an extra Na atom in amorphous Y2O3, charge +1, mean over cells by r2SCAN (remark: a learned potential made the glass) => Bader charge of Na at the migration saddle point 0.83 e, total magnetisation at the diffusion saddle point 0 μB, distance from Na to its nearest atom at the transition state of migration 2.09 Å, glass strain energy at the top of the migration barrier 1.38 eV
the reaction SiClN(CH3)2* → N(CH3)2* + SiCl* on Si-terminated C54-TiSi2(111) by harmonic transition-state theory on optB88-vdW//rev-vdW-DF2 (remark: the same calculation in rev-vdW-DF2 missed its lab check on barriers) => log10 of the forward rate constant in s⁻¹ at 200 °C 6.3, log10 of the forward rate constant in s⁻¹ at 300 °C 7.4, log10 of the forward rate constant in s⁻¹ at 400 °C 8.2
InGaZnO4 in P2/m, interstitial F next to interstitial H, Ga and Zn ordered in rows, charge 0 by r2SCAN => QTAIM charge of a single O atom 1.4 Å away from the defect centre -1.29 e, QTAIM charge of a single Zn atom 1.9 Å away from the defect centre 1.34 e, QTAIM charge of a single Ga atom 1.9 Å away from the defect centre 1.99 e, QTAIM charge of a single O atom 2.2 Å away from the defect centre -1.28 e, QTAIM charge of a single O atom 2.5 Å away from the defect centre -1.30 e, QTAIM charge of a single O atom 2.9 Å away from the defect centre -1.30 e
bare Rh(111) surface, C atom (in CO; bonded to O, and to 3 Rh of the surface) of the adsorbed product of the step CoCp(CO)2 → Co(C5H5)(CO)* + CO*, adsorption density 1.01 nm⁻² by RPBE ΔSCF on r2SCAN+rVV10 geometries (remark: its lab check passed, but had no case like this; the product may have lower forms) => C 1s binding energy (referenced to the Fermi level, calibrated to one measured line) 285.24 eV
fragmentation of a free NbF molecule into the Nb⁻ anion and atomic fluorine upon electron capture by CCSD(T)//ωB97X-D3(BJ) (remark: not checked against measurements; an atom's spin-orbit lowering may be too small) => thermochemical reaction threshold ΔE(0 K) 5.05 eV
a Ge vacancy near the interface of SiO2 on Si0.75Ge0.25(001) strained to Si, 7.7 Å into the Si0.75Ge0.25 from interface 1, at a site bonded to 1 Ge + 3 Si by HSE06 (remark: one site in one model; this method missed its lab check) => one third of the trace of the 29Si hyperfine tensor A, atom with the most spin, charge state +1 -323.5 MHz
gaseous TaCl(NMe2), name: chloro(dimethylamido)tantalum by binary-encounter-Bethe (BEB) theory on Hartree-Fock orbitals with an ωB97M-V threshold (remark: not checked against measurements; Hartree-Fock's electronic state may differ from DFT's; a ground state's spin is unsure; spin-contaminated) => ionization rate constant K_iz for Maxwellian electrons at T_e = 2 eV 1.1e-15 m³/s, ionization rate constant K_iz for Maxwellian electrons at T_e = 3 eV 6.1e-15 m³/s, ionization rate constant K_iz for Maxwellian electrons at T_e = 5 eV 3e-14 m³/s, ionization rate constant K_iz for Maxwellian electrons at T_e = 10 eV 1.3e-13 m³/s
α-quartz SiO2 in P3221, Ga on Si's site next to N on O's site, charge 0, spin 1, about C1 symmetry, nucleus: Ga with 3 O at 1.76 to 1.77 Å and 1 N at 2.00 Å, part of the defect, 2.0 Å from the atom with the most spin by DD-PBE0 on HSE06 geometries (remark: the isotropic part lacks core polarization) => Fermi contact term for ⁶⁹Ga -45.2 MHz, Ga-69 dipolar hyperfine constant A_dip (A∥ = A_iso + 2A_dip) 1.06 MHz
SiCl4 adsorbate on a bare α-Al2O3(0001) slab, intact molecule, surface coverage 0.73 nm^-2 by r2SCAN+rVV10 (remark: not checked against measurements; at best metastable, as a reacted form is lower in r2SCAN+rVV10) => binding energy to the surface (negative if bound) -0.71 eV
Ca_i in a-C:H with 36 at.% H, for q = 0, averaged over cells with only the lowest-energy site of each counted by r2SCAN+rVV10 on r2SCAN geometries (remark: not checked against measurements; the glass is a bond-switching model; the glass settled further in some cells; charge or spin leaves the guest in some cells; an electronic state is unsure) => E_sol vs. bulk Ca 0.39 eV, E_sol (ref. free Ca atom) -1.85 eV
fluorinated (-111) facet of m-HfO2 carrying 18.3 F per square nanometre, reaction Hf* + 4 F* + 3 CH3COOH(g) → Hf vacancy + HfF(CH3COO)3(g) + 3 HF(g) at a top Hf atom (originally bonded to already come out onto the surface, 6.3 Å from its site, and has 6 F), on a reconstructed surface, cell area 1.31 nm² by HSE06-D3(BJ)//r2SCAN+rVV10 (remark: r2SCAN+rVV10 missed its lab check on which materials etch; the surface has many rebuilt forms, and lower ones may exist; the surface is metastable, as it has a lower form) => energy change of the overall reaction per etched atom 2.81 eV
slab of Si(111) whose top-layer atoms are each capped with one H, etch step (*Si)3Si• + NF3(g) → (*Si)3SiF + NF2(g) (the dangling bond taking F from NF3), simulation cell of 1.15 nm² by HSE06-D3(BJ)//r2SCAN+rVV10 with a ωB97M-V cluster correction (remark: not checked against measurements) => pre-reaction adsorption energy (negative = favorable) -0.12 eV, net energy change from isolated reactants to isolated products -3.31 eV, E(adsorbed products) − E(separated reactants) -3.43 eV, desorption energy E_des of the volatile product 0.12 eV
PdSi in No. 62, 0.2 atomic percent excess palladium by r2SCAN + transition-state theory with r2SCAN vibrations (remark: this method missed its lab check on diffusion in compounds; a lower path may exist) => Arrhenius activation energy of the b-axis net-transport diffusion coefficient (not the tracer one) of Pd at 300 °C 0.87 eV, base-10 logarithm of the net-transport diffusion coefficient of palladium along [010], as distinct from its tracer value, in cm²/s at 100 °C -18.6, base-10 logarithm of the net-transport diffusion coefficient of palladium along [010], as distinct from its tracer value, in cm²/s at 300 °C -14.5, base-10 logarithm of the net-transport diffusion coefficient of palladium along [010], as distinct from its tracer value, in cm²/s at 400 °C -13.4, D_0 of Pd for net transport (not tracer), ∥ b 1e-07 cm²/s, activation volume ΔV* of the net-transport diffusion coefficient of Pd along b (not the tracer coefficient) -0.95 atomic volumes
the gas-phase dissociative electron attachment e⁻ + GeMe3(OPh) → GeMe2(OPh)⁻ + CH3 by PBE0-D3(BJ)//ωB97X-D3(BJ) (remark: not checked against measurements) => thermochemical reaction threshold ΔE(0 K) 1.40 eV
clean InN(0001) with N adatoms, reaction 2 N (adatoms) → N2(g) (desorption of a group V dimer) at two adatoms in neighbouring hollows (bare N and bare N), not counting the cost of moving one adatom there from the 2×2 pattern, 1.30 nm² cell by r2SCAN+rVV10 (remark: not checked against measurements) => energy change of reaction, final state = separated products -2.40 eV, ΔE_rxn (adsorbed products, before desorption) -2.63 eV, desorption energy of the gas-phase product 0.23 eV
a-In-Ga-Zn-O (In:Ga:Zn = 1:2:1) containing an O_i defect, peroxide configuration when the defect charge is 0, one O coordinated by Zn (2.03 Å) and In (2.17 Å), the other by three In (2.18, 2.25, 2.52 Å), Fermi energy at the conduction band edge, referenced to ½O2 by HSE06 (remark: a learned potential made the glass; not checked against measurements, and a related check on crystals missed; a single hole may be bound too weakly; one site in one model) => E_form, charge state -1 -0.48 eV
bare RuAl (110) substrate, surface Ru atom (bonded to H, 6 Al and 4 Ru, and to C of the adsorbate; 0.1 Å above the adsorbate-free surface's top heavy atom) beside intact adsorbed pyridine, adsorption density 1.00 nm⁻² by RPBE ΔSCF on r2SCAN+rVV10 geometries (remark: its lab check passed, but had no case like this; its calibration, in a metal, may not carry over) => Ru 3d5/2 binding energy (referenced to the Fermi level, calibrated to one measured line) 278.81 eV
cubic BAs in No. 216, Ni on the B site by HSE06 (remark: this method missed its lab check) => highest thermodynamically stable charge state 1 e
Ru in No. 194, In solute–vacancy exchange jump into a neighboring Ru site, d = 2.64 Å, Δ(x, y, z) = (0.33, 0.67, 0.5) in fractional coordinates by r2SCAN + a wind-force scattering model (remark: this method missed its lab check; its sign is often wrong in transition metals) => electron-wind coefficient K = Z*_wind ρ for current along the jump (negative for a push along the electron flow) 70 μΩ cm, electromigration wind coefficient K, ρ × Z*_wind, with j ∥ c (negative = force in the direction of electron flow) 80 μΩ cm, electron-wind parameter K, effective wind charge number multiplied by resistivity, current in the basal plane perpendicular to c (negative sign: push along the electron flow) 52 μΩ cm
Ga/Ta co-substituted Pca2₁ ZrO2 (Ga on 12.5% of cation sites, Ta on 12.5% of cation sites), zero stress, one Zr24Ga4Ta4O64 special quasirandom structure (SQS) by r2SCAN+rVV10 => average dynamical charge of Ga, Born (transverse) 3.60 e, average dynamical charge of Zr, Born (transverse) 5.37 e, average dynamical charge of Ta, Born (transverse) 6.24 e, average dynamical charge of O, Born (transverse) -2.63 e
interstitial H in amorphous In2O3, 180-atom sample no. 4 by r2SCAN (remark: a learned potential made the glass; not checked against measurements; the RPA puts such levels lower in energy; the trap may ionise in a larger cell) => depth of the thermodynamic transition level ε(+1/-1) below the CBM, using the most stable site for each charge -1.04 eV
the reaction CH2CHCHC* → CHCHCHC* + H* on W(110) by RPBE//rev-vdW-DF2 => activation energy from the adsorbed reactant 0.27 eV
diamond-cubic Ge in No. 227, As interstitial defect, -1 charge state, excluding phonon scattering by free carriers by PBEsol (partly with r2SCAN force constants) + T-matrix and Boltzmann transport (remark: the same calculation in r2SCAN missed its lab check on dopants that give free carriers; from a small supercell, whose images affect the defect strongly; the host's gap nearly or wholly closes in this functional) => lattice thermal conductivity κ_L (300 K, 1e17 defects/cm³) 49.8 W/(m K), κ_lat(300 K) at a defect concentration of 1×10¹⁸ cm⁻³ 48.6 W/(m K), lattice thermal conductivity at room temperature for a defect concentration of 1 × 10¹⁹ cm⁻³ 41.3 W/(m K), phononic thermal conductivity at room temperature with 1 × 10²⁰ defects per cubic centimeter 23.9 W/(m K), lattice part of the thermal conductivity at room temperature with 1 × 10²¹ defects per cm³ 8.81 W/(m K)
gas-phase reaction GaH2(NCO) → GaH2 + NCO by a collision-limit estimate on ωB97M(2)//PBE0-D3(BJ) (remark: not checked against measurements) => log10 of the upper limit to the high-pressure-limit rate constant (s⁻¹) at 200 °C -32.1, log10 of the upper limit to the high-pressure-limit rate constant (s⁻¹) at 300 °C -23.4, log10 of the upper limit to the high-pressure-limit rate constant (s⁻¹) at 400 °C -17.3
Si-O scission by HF with HOAc (aqueous, SiO2 modeled as the cluster Si(OH)3-OSiH3), 3 more waters included explicitly, 1 mol dm⁻³ etchant with its components already associated, proceeds associatively, not by the lowest path found by ωB97M-V/C-PCM//B3LYP-D4 (remark: this method missed its lab check) => Gibbs free energy barrier at 25 °C (largest rise from the reactants or any preceding minimum) 54.7 kJ/mol
gaseous BCl2(OPh), name: dichloro(phenoxy)borane by binary-encounter-Bethe (BEB) theory on Hartree-Fock orbitals with an ωB97M-V threshold (remark: not checked against measurements) => peak electron-impact TICS 20.3 Å², incident electron energy at maximum ionization cross section 77 eV
gaseous GaMe2(CH2tBu), name: dimethyl(neopentyl)gallium by PBE0-D3(BJ)//ωB97X-D3(BJ) => vertical ionisation energy (VIE) 8.74 eV
gas-phase dissociation ZrCl(OMe)3 → Zr(OMe)3 + Cl by ωB97M-V//ωB97X-D3(BJ) (remark: not checked against measurements) => energy required to break the bond at T = 0 K 5.20 eV
monoclinic (P21/c) ZrO2 with Al on 12.5% of the cation sites and compensating vacancies on 3.12% of the O sites, with the dopants filling adjacent cation planes in turn, normal to the polar phase's a axis, stress-free, Zr28Al4O62 cell by LDA (remark: not checked against measurements) => smallest of the three pseudocubic lattice parameters 5.075 Å, intermediate axis length of the pseudocubic unit cell 5.113 Å, long-axis lattice parameter of the pseudocubic cell 5.183 Å
clean (100) surface of TiN, trimethylaluminium adsorbed, A = 1.16 nm² per cell by transition-state theory on optB88-vdW//r2SCAN+rVV10 (remark: not checked against measurements) => Arrhenius activation energy for molecular desorption (250 °C) 1.80 eV, log10 of the rate coefficient for molecular desorption in s⁻¹ at 150 °C -2.1, log10 of the rate coefficient for molecular desorption in s⁻¹ at 250 °C 2.0, log10 of the rate coefficient for molecular desorption in s⁻¹ at 350 °C 4.8, log10 of the rate coefficient for molecular desorption in s⁻¹ at 450 °C 6.8
bond scission in adsorbed CCCC to give 2 C2* on the Al/Co-terminated surface of CoAl(110) by RPBE//rev-vdW-DF2 (remark: not checked against measurements; the program warned about an electronic state) => energy change of the surface reaction, each species adsorbed on its own 0.47 eV
a-InGaZnO (In:Ga:Zn = 1:3:6), Zn atom (bonded to 4 O; 3.01 Å from the defect) at interstitial H (charge -1; as H on metal; nearest metals Zn at 1.6 Å, Zn at 1.7 Å, Ga at 2.3 Å, Zn at 2.9 Å and Zn at 3.0 Å) by HSE06 on r2SCAN geometries (remark: such values missed their lab check; a learned potential made the glass; usually not the lowest form at this charge) => zinc-67 quadrupolar coupling C_Q 19.8 MHz